LuNbO4 in #115 was studied in HSE03, where its calculated lowest direct bandgap equals 3.247 eV.